Calculated properties

cubic CaSmAl4 (No. 216) / isotropic Eliashberg theory in r²SCAN / superconducting temperature by isotropic Eliashberg theory: 0.4 K
rhombohedral ZrNb3O6 (No. 148) / r2SCAN meta-GGA / formation energy: -2.9 eV per atom
SrZrP2 (R-3m) / Boltzmann equation in r²SCAN (remark: without scattering by electrons; metallic, and in good metals electrons carry most of the heat; the lattice part leaves out scattering by electrons, so may be too high) / ratio of the best direction's lattice thermal conductivity to the worst's at 300 K by the Boltzmann equation in r2SCAN: 1.02 / lattice thermal conductivity in its worst direction at 300 K by the Boltzmann equation in r2SCAN: 9.08 W/(m K) / mean lattice thermal conductivity in r2SCAN at 300 K: 9.2 W/(m K)
Sr2Ti6O13 (C2/m) / r²SCAN with the gap of HSE06, with independent particles / film's extinction coefficient k at 248 nm: 0.37 / film's refractive index n at 248 nm: 2.72
rhombohedral CdZnSeS (No. 160), (11-20) surface / r2SCAN meta-GGA / ionization potential: 5.8 eV
tetragonal CdSiBi2 (No. 122), (102) surface / r²SCAN+rVV10 / surface energy: 0.5 J/m²
tetragonal In2AsS (No. 123) / anisotropic Eliashberg theory in r²SCAN / superconducting temperature by anisotropic Eliashberg theory in r2SCAN: 1.1 K
ilmenite-type MnSnO3 (R-3) / r²SCAN+U / shear modulus: 57 GPa / Young's modulus: 152 GPa